Relaxed structures from a DFT study of interstitial Ga at the 90° Shockley partial in Si (Fd-3m)

They can include metastable forms and reference structures, such as a clean host or a free molecule. Learned potentials proposed many of the starting structures, and made any amorphous part.

The defect in the dipole's cell (GaSi576, charge +1), relaxed in r2SCAN:
577
Lattice="18.8602 -18.9094 0.0129 21.0645 18.9094 -0.0214 0 0 15.3992" pbc="T T T"
Si 19.652 -16.15 0.015
Si 21.838 -15.347 0.018
Si 15.08 -12.99 0.012
Si 21.743 -12.991 0.013
Si 17.3 -12.198 0.015
Si 23.927 -12.162 0.012
Si 10.548 -9.857 0.013
Si 17.264 -9.834 0.011
Si 23.899 -9.821 0.008
Si 19.49 -9.051 0.011
Si 19.516 -6.692 0.01
Si 26.123 -6.702 -0.001
Si 8.26 -5.883 0.009
Si 15.07 -5.895 0.004
Si 21.743 -5.904 0.007
Si 28.338 -5.938 0.021
Si 28.376 -3.594 0.026
Si 34.803 -3.618 -0.004
Si 15.166 -3.529 0.004
Si 21.843 -3.545 0.006
Si 3.686 -2.759 0.019
Si 17.438 -2.755 0.004
Si 24.076 -2.757 -0.004
Si 17.733 -0.406 0.012
Si 1.098 0.398 0.026
Si 20.255 2.748 0.004
Si 34.031 2.721 -0.005
Si 7.343 2.79 0.001
Si 13.744 2.896 0.017
Si 29.307 3.441 0.005
Si 22.504 3.544 0.002
Si 15.953 3.607 0.007
Si 36.242 3.556 0.001
Si 29.36 5.837 0.015
Si 16.015 5.942 0.01
Si 22.615 5.902 0.003
Si 18.225 6.712 0.003
Si 24.86 6.678 0.004
Si 31.607 6.653 -0.011
Si 24.893 9.044 0.002
Si 11.644 9.063 -0.009
Si 18.248 9.058 0.006
Si 13.849 9.827 0.026
Si 20.457 9.846 -0.002
Si 27.128 9.827 0.012
Si 20.426 12.201 -0.005
Si 27.105 12.203 0.001
Si 16.016 12.951 -0.003
Si 22.634 12.992 -0.005
Si 22.543 15.351 -0.008
Si 18.105 16.134 -0.005
Si 3.36 -0.399 0.079
Si 7.633 0.427 0.071
Si 13.825 12.161 0.06
Si 30.591 -2.861 0.156
Si 13.348 0.614 0.263
Si 31.104 -0.608 0.645
Si 11.135 0.617 1.255
Si 33.338 -0.577 1.679
Si 11.719 -3.424 1.805
Si 10.58 2.868 1.76
Si 16.344 -16.146 1.934
Si 18.542 -15.342 1.942
Si 18.429 -12.987 1.937
Si 25.027 -12.959 1.923
Si 13.911 -12.245 1.936
Si 20.636 -12.198 1.936
Si 13.898 -9.854 1.93
Si 20.597 -9.843 1.932
Si 27.187 -9.82 1.907
Si 16.137 -9.058 1.939
Si 29.406 -9.096 1.927
Si 9.431 -9.039 1.941
Si 22.805 -9.046 1.934
Si 29.399 -6.776 1.934
Si 16.167 -6.683 1.941
Si 22.826 -6.698 1.931
Si 9.436 -6.635 1.929
Si 18.413 -5.906 1.937
Si 25.04 -5.922 1.925
Si 11.687 -5.823 1.869
Si 25.115 -3.574 1.925
Si 4.838 -3.536 1.949
Si 18.513 -3.543 1.94
Si 33.739 -2.88 1.946
Si 20.763 -2.752 1.929
Si 14.056 -2.7 1.908
Si 27.516 -0.469 1.867
Si 21.034 -0.401 1.912
Si 23.303 0.39 1.861
Si 37.74 0.406 1.906
Si 23.612 2.738 1.916
Si 4.081 2.76 1.934
Si 16.965 2.757 1.936
Si 32.751 3.427 1.898
Si 19.19 3.548 1.932
Si 25.905 3.49 1.909
Si 6.232 3.608 1.905
Si 12.713 3.731 1.921
Si 32.729 5.836 1.914
Si 19.296 5.903 1.929
Si 25.986 5.867 1.919
Si 12.736 6.038 1.931
Si 14.95 6.74 1.935
Si 21.52 6.697 1.927
Si 8.345 6.767 1.862
Si 28.267 9.029 1.936
Si 14.954 9.068 1.946
Si 21.556 9.056 1.926
Si 17.153 9.848 1.93
Si 23.781 9.844 1.925
Si 17.12 12.191 1.928
Si 23.758 12.209 1.924
Si 19.315 12.981 1.921
Si 25.981 13.007 1.926
Si 19.224 15.329 1.91
Si 21.407 16.14 1.915
Si 21.105 18.5 1.921
Si 31.592 -6.011 2.023
Si 27.332 -2.82 1.952
Si 7.06 -2.706 1.956
Si 14.527 -0.372 2.009
Si 4.486 0.414 2.001
Si 16.744 0.403 1.96
Si 30.355 2.664 2
Si 28.248 6.628 1.956
Si 31.569 -3.684 2.09
Si 6.798 -0.34 2.107
Si 29.697 0.318 2.263
Si 11.234 -0.341 3.462
Ga 31.866 1.073 3.643
Si 34.395 0.331 3.702
Si 9.471 3.684 3.695
Si 26.089 -9.073 3.839
Si 12.778 -9.029 3.846
Si 12.792 -6.63 3.824
Si 24.064 -2.764 3.848
Si 10.659 -2.648 3.753
Si 24.267 -0.409 3.825
Si 36.681 -0.448 3.804
Si 1.114 0.404 3.848
Si 26.481 0.368 3.778
Si 34.018 2.734 3.821
Si 13.685 2.783 3.827
Si 22.518 3.54 3.843
Si 36.261 3.542 3.837
Si 22.627 5.904 3.846
Si 9.452 6.008 3.764
Si 24.873 6.682 3.842
Si 24.91 9.059 3.844
Si 20.417 12.191 3.849
Si 27.148 12.251 3.846
Si 22.624 12.982 3.847
Si 22.525 15.339 3.842
Si 18.136 16.115 3.845
Si 19.657 -16.147 3.87
Si 21.841 -15.342 3.871
Si 15.074 -13.002 3.859
Si 21.738 -12.992 3.862
Si 17.299 -12.21 3.861
Si 23.93 -12.195 3.857
Si 10.548 -9.865 3.862
Si 23.89 -9.853 3.855
Si 17.265 -9.846 3.859
Si 19.49 -9.06 3.858
Si 19.518 -6.701 3.856
Si 26.087 -6.747 3.85
Si 28.302 -6.048 3.855
Si 15.054 -5.869 3.863
Si 21.741 -5.907 3.856
Si 8.323 -5.804 3.863
Si 28.314 -3.741 3.865
Si 21.839 -3.553 3.852
Si 34.829 -3.609 3.882
Si 15.125 -3.492 3.869
Si 8.312 -3.389 3.854
Si 3.66 -2.768 3.865
Si 17.418 -2.742 3.866
Si 3.344 -0.407 3.871
Si 17.717 -0.393 3.921
Si 13.43 0.426 3.901
Si 19.988 0.397 3.871
Si 20.268 2.748 3.854
Si 26.971 2.694 3.87
Si 7.298 2.893 3.857
Si 15.901 3.555 3.857
Si 29.359 5.823 3.911
Si 15.992 5.907 3.859
Si 31.611 6.641 3.854
Si 18.207 6.69 3.852
Si 11.644 6.774 3.852
Si 18.238 9.04 3.851
Si 11.639 9.094 3.859
Si 13.857 9.818 3.878
Si 20.447 9.836 3.852
Si 27.15 9.858 3.853
Si 13.843 12.142 3.911
Si 16.023 12.956 3.862
Si 30.448 -2.878 4.021
Si 29.308 3.42 3.97
Si 7.707 0.603 4.124
Si 29.829 -0.646 4.544
Si 9.909 0.608 5.124
Si 27.631 -0.625 5.54
Si 10.447 2.852 5.628
Si 11.709 -3.434 5.739
Si 33.445 -0.441 5.725
Si 37.74 0.4 5.735
Si 8.359 6.748 5.714
Si 16.321 -16.155 5.797
Si 18.526 -15.354 5.796
Si 18.42 -12.996 5.791
Si 25.026 -12.945 5.796
Si 13.949 -12.202 5.785
Si 20.628 -12.207 5.789
Si 20.588 -9.852 5.786
Si 13.918 -9.827 5.769
Si 27.195 -9.829 5.76
Si 22.795 -9.063 5.78
Si 29.4 -9.066 5.794
Si 9.429 -9.046 5.789
Si 16.153 -9.046 5.781
Si 16.18 -6.679 5.778
Si 22.811 -6.717 5.782
Si 29.396 -6.744 5.802
Si 9.434 -6.645 5.785
Si 25.021 -5.951 5.776
Si 31.6 -5.999 5.842
Si 18.424 -5.905 5.781
Si 11.681 -5.831 5.763
Si 4.822 -3.553 5.781
Si 25.072 -3.617 5.779
Si 18.527 -3.547 5.779
Si 27.281 -2.912 5.773
Si 20.775 -2.752 5.779
Si 33.711 -2.806 5.784
Si 7.03 -2.709 5.771
Si 14.016 -2.694 5.818
Si 21.052 -0.402 5.791
Si 4.323 0.407 5.824
Si 16.585 0.409 5.845
Si 23.287 0.403 5.774
Si 4.085 2.772 5.784
Si 16.952 2.751 5.784
Si 23.592 2.751 5.778
Si 19.186 3.541 5.775
Si 25.866 3.526 5.778
Si 32.876 3.526 5.792
Si 6.241 3.63 5.801
Si 12.659 3.585 5.754
Si 12.704 5.93 5.762
Si 19.294 5.9 5.776
Si 25.97 5.892 5.776
Si 32.79 5.896 5.776
Si 14.916 6.697 5.784
Si 21.522 6.688 5.773
Si 28.227 6.661 5.806
Si 14.937 9.037 5.799
Si 21.556 9.048 5.774
Si 28.259 9.048 5.784
Si 17.145 9.817 5.777
Si 23.781 9.832 5.772
Si 17.123 12.159 5.775
Si 23.753 12.197 5.769
Si 19.312 12.977 5.777
Si 25.974 12.991 5.77
Si 19.231 15.331 5.779
Si 21.415 16.143 5.772
Si 21.134 18.507 5.757
Si 31.576 -3.674 5.895
Si 6.531 -0.375 5.884
Si 14.263 -0.333 5.946
Si 30.648 2.676 5.881
Si 31.209 0.342 6.194
Si 9.816 -0.373 7.309
Si 10.409 -2.681 7.596
Si 24.432 -0.413 7.643
Si 26.75 0.335 7.553
Si 34.525 0.382 7.619
Si 9.467 3.676 7.587
Si 9.443 5.998 7.641
Si 19.653 -16.149 7.723
Si 21.839 -15.347 7.721
Si 15.079 -12.992 7.716
Si 21.743 -12.99 7.714
Si 17.3 -12.199 7.717
Si 23.927 -12.161 7.712
Si 10.549 -9.861 7.715
Si 17.264 -9.835 7.712
Si 23.899 -9.82 7.708
Si 12.786 -9.052 7.697
Si 19.489 -9.052 7.711
Si 26.107 -9.04 7.686
Si 12.814 -6.666 7.674
Si 19.517 -6.692 7.711
Si 26.124 -6.701 7.701
Si 8.26 -5.883 7.709
Si 15.069 -5.896 7.705
Si 21.744 -5.903 7.708
Si 28.337 -5.936 7.723
Si 28.378 -3.592 7.733
Si 34.812 -3.636 7.692
Si 8.186 -3.51 7.698
Si 15.165 -3.529 7.704
Si 21.844 -3.545 7.709
Si 3.686 -2.759 7.722
Si 17.438 -2.756 7.704
Si 24.078 -2.756 7.702
Si 17.732 -0.406 7.713
Si 36.733 -0.416 7.669
Si 1.101 0.399 7.742
Si 19.969 0.399 7.695
Si 20.255 2.749 7.705
Si 27.015 2.692 7.663
Si 34.029 2.715 7.718
Si 7.343 2.79 7.701
Si 13.744 2.895 7.715
Si 29.324 3.428 7.744
Si 22.505 3.544 7.704
Si 15.952 3.607 7.706
Si 36.239 3.555 7.708
Si 29.364 5.828 7.716
Si 16.015 5.942 7.709
Si 22.615 5.902 7.703
Si 31.609 6.648 7.7
Si 11.647 6.74 7.682
Si 18.225 6.712 7.702
Si 24.86 6.677 7.704
Si 24.893 9.044 7.702
Si 11.644 9.062 7.69
Si 18.248 9.058 7.706
Si 13.848 9.827 7.724
Si 20.457 9.845 7.7
Si 27.128 9.826 7.712
Si 20.427 12.199 7.702
Si 27.105 12.202 7.7
Si 16.021 12.938 7.691
Si 22.634 12.992 7.697
Si 22.544 15.35 7.697
Si 18.109 16.13 7.692
Si 3.362 -0.4 7.787
Si 7.632 0.427 7.772
Si 13.826 12.16 7.757
Si 30.594 -2.867 7.86
Si 13.347 0.614 7.962
Si 31.14 -0.636 8.396
Si 11.135 0.617 8.954
Si 33.349 -0.609 9.374
Si 11.719 -3.424 9.505
Si 10.58 2.868 9.459
Si 16.333 -16.145 9.645
Si 18.533 -15.343 9.645
Si 18.428 -12.987 9.639
Si 25.027 -12.96 9.623
Si 13.901 -12.253 9.638
Si 20.635 -12.197 9.637
Si 13.895 -9.86 9.629
Si 20.599 -9.842 9.633
Si 27.187 -9.821 9.607
Si 16.134 -9.061 9.639
Si 29.405 -9.098 9.626
Si 9.431 -9.039 9.641
Si 22.807 -9.043 9.634
Si 29.4 -6.778 9.633
Si 16.165 -6.685 9.64
Si 22.832 -6.693 9.632
Si 9.436 -6.635 9.629
Si 18.412 -5.907 9.637
Si 25.047 -5.912 9.626
Si 11.687 -5.823 9.568
Si 25.134 -3.561 9.627
Si 18.513 -3.544 9.64
Si 33.75 -2.9 9.634
Si 20.763 -2.752 9.63
Si 14.055 -2.7 9.607
Si 21.035 -0.4 9.613
Si 27.603 -0.434 9.586
Si 23.305 0.39 9.566
Si 37.713 0.403 9.621
Si 23.614 2.739 9.616
Si 4.083 2.76 9.636
Si 16.964 2.757 9.635
Si 32.734 3.39 9.628
Si 19.189 3.549 9.632
Si 25.908 3.491 9.613
Si 6.233 3.608 9.606
Si 12.713 3.731 9.621
Si 32.724 5.805 9.619
Si 19.295 5.904 9.629
Si 25.987 5.867 9.619
Si 12.736 6.038 9.63
Si 14.95 6.741 9.634
Si 21.52 6.697 9.627
Si 8.345 6.767 9.562
Si 28.268 9.028 9.634
Si 14.953 9.069 9.645
Si 21.556 9.056 9.628
Si 17.153 9.849 9.63
Si 23.781 9.844 9.625
Si 17.118 12.191 9.631
Si 23.758 12.209 9.625
Si 19.311 12.987 9.624
Si 25.981 13.006 9.626
Si 19.215 15.337 9.619
Si 21.4 16.141 9.618
Si 21.086 18.5 9.629
Si 31.593 -6.016 9.723
Si 4.838 -3.537 9.65
Si 27.351 -2.79 9.658
Si 7.06 -2.706 9.657
Si 14.527 -0.372 9.708
Si 4.488 0.414 9.706
Si 16.742 0.403 9.66
Si 30.385 2.644 9.724
Si 28.249 6.627 9.655
Si 31.576 -3.693 9.794
Si 6.799 -0.34 9.809
Si 29.798 0.341 10.026
Si 11.234 -0.341 11.161
Si 34.258 0.341 11.389
Si 9.472 3.683 11.395
Si 26.09 -9.072 11.539
Si 12.777 -9.03 11.545
Si 26.091 -6.745 11.549
Si 12.792 -6.63 11.523
Si 24.069 -2.761 11.547
Si 10.66 -2.648 11.453
Si 24.285 -0.407 11.522
Si 36.57 -0.418 11.492
Si 1.105 0.403 11.549
Si 26.503 0.369 11.474
Si 33.991 2.707 11.524
Si 13.685 2.784 11.527
Si 22.517 3.541 11.541
Si 36.216 3.535 11.536
Si 22.627 5.903 11.546
Si 9.452 6.008 11.464
Si 24.873 6.683 11.541
Si 24.91 9.059 11.544
Si 27.148 12.251 11.545
Si 22.621 12.984 11.547
Si 22.521 15.34 11.543
Si 18.111 16.145 11.542
Si 19.655 -16.147 11.569
Si 21.839 -15.342 11.57
Si 15.069 -13.009 11.557
Si 21.738 -12.992 11.562
Si 17.293 -12.212 11.561
Si 23.93 -12.195 11.557
Si 10.548 -9.868 11.56
Si 23.891 -9.852 11.555
Si 17.264 -9.848 11.558
Si 19.489 -9.06 11.557
Si 19.519 -6.701 11.556
Si 28.306 -6.044 11.553
Si 15.053 -5.869 11.563
Si 21.743 -5.906 11.555
Si 8.323 -5.803 11.562
Si 28.327 -3.738 11.562
Si 21.843 -3.551 11.55
Si 34.819 -3.611 11.586
Si 15.124 -3.492 11.569
Si 8.313 -3.389 11.554
Si 3.657 -2.768 11.565
Si 17.416 -2.742 11.565
Si 3.338 -0.408 11.572
Si 17.715 -0.392 11.62
Si 13.43 0.426 11.6
Si 19.984 0.398 11.57
Si 20.266 2.749 11.552
Si 26.98 2.696 11.571
Si 7.3 2.892 11.556
Si 15.901 3.556 11.556
Si 29.356 5.822 11.61
Si 15.992 5.908 11.559
Si 31.608 6.638 11.55
Si 18.207 6.692 11.553
Si 11.644 6.773 11.552
Si 18.236 9.042 11.553
Si 11.639 9.092 11.558
Si 13.856 9.816 11.579
Si 20.445 9.838 11.552
Si 27.15 9.858 11.551
Si 13.842 12.138 11.612
Si 20.414 12.194 11.55
Si 16.019 12.956 11.566
Si 30.459 -2.872 11.725
Si 29.318 3.424 11.667
Si 7.71 0.603 11.824
Si 29.898 -0.623 12.23
Si 9.911 0.608 12.824
Si 27.683 -0.621 13.217
Si 10.448 2.852 13.328
Si 11.71 -3.434 13.438
Si 33.41 -0.43 13.422
Si 37.698 0.396 13.412
Si 8.359 6.747 13.414
Si 21.106 18.508 13.447
Si 16.309 -16.154 13.484
Si 18.517 -15.355 13.491
Si 18.418 -12.997 13.488
Si 25.026 -12.945 13.495
Si 13.944 -12.203 13.481
Si 20.626 -12.208 13.488
Si 20.588 -9.852 13.485
Si 13.917 -9.828 13.469
Si 27.195 -9.83 13.459
Si 22.796 -9.061 13.479
Si 29.4 -9.067 13.494
Si 9.428 -9.044 13.485
Si 16.152 -9.046 13.48
Si 16.179 -6.68 13.477
Si 22.813 -6.716 13.481
Si 29.396 -6.746 13.501
Si 9.434 -6.644 13.484
Si 31.6 -6.002 13.544
Si 18.423 -5.906 13.479
Si 25.024 -5.947 13.474
Si 11.681 -5.831 13.462
Si 4.822 -3.554 13.479
Si 25.081 -3.612 13.476
Si 18.526 -3.547 13.477
Si 27.29 -2.903 13.465
Si 20.775 -2.752 13.476
Si 33.702 -2.792 13.488
Si 7.03 -2.71 13.47
Si 14.016 -2.694 13.517
Si 21.051 -0.402 13.486
Si 4.325 0.407 13.52
Si 16.584 0.409 13.544
Si 23.286 0.404 13.464
Si 4.086 2.772 13.482
Si 16.952 2.751 13.483
Si 23.59 2.752 13.475
Si 19.186 3.541 13.475
Si 25.862 3.528 13.47
Si 32.858 3.517 13.474
Si 6.241 3.63 13.5
Si 12.66 3.585 13.454
Si 12.704 5.93 13.462
Si 19.294 5.9 13.476
Si 25.969 5.893 13.476
Si 32.787 5.889 13.469
Si 14.916 6.697 13.485
Si 21.522 6.688 13.472
Si 28.225 6.666 13.502
Si 14.937 9.037 13.501
Si 21.556 9.047 13.472
Si 28.258 9.051 13.484
Si 17.143 9.821 13.48
Si 23.781 9.832 13.471
Si 17.119 12.165 13.479
Si 23.753 12.197 13.468
Si 19.306 12.987 13.474
Si 25.974 12.991 13.469
Si 19.217 15.344 13.47
Si 21.406 16.145 13.469
Si 31.577 -3.679 13.595
Si 6.532 -0.375 13.581
Si 14.262 -0.333 13.646
Si 30.636 2.683 13.571
Si 31.224 0.377 13.863
Si 9.816 -0.373 15.009
Si 26.742 0.331 15.217
Si 10.409 -2.681 15.296
Si 24.426 -0.413 15.332
Si 34.516 0.388 15.305
Si 9.467 3.676 15.287
Si 9.443 5.999 15.341
Si 12.787 -9.05 15.395
Si 26.107 -9.041 15.384
Si 12.814 -6.665 15.374
Si 8.187 -3.51 15.398
Si 36.724 -0.412 15.372
Si 19.97 0.399 15.392
Si 27.005 2.69 15.356
Si 11.647 6.741 15.382
